[PBE] c-BN (remark: doubtful: it includes the strain energy of another functional's geometry): energy difference ΔE with respect to the P63/mmc phase = 57.83 meV per atom
[optB88-vdW] rhombohedral InSe (remark: doubtful: it includes the strain energy of another functional's geometry): energy difference ΔE with respect to the P63/mmc phase = -1.61 meV per atom
[PBEsol] Ge in P4_32_12, #96: energy difference ΔE with respect to the P63/mmc phase = 105.2 meV per atom
[SevenNet-l3i5 (machine-learned potential)] BP in Fmm2, #42 (remark: doubtful: it includes the strain energy of another functional's geometry): energy difference ΔE with respect to the P63/mmc phase = 33.32 meV per atom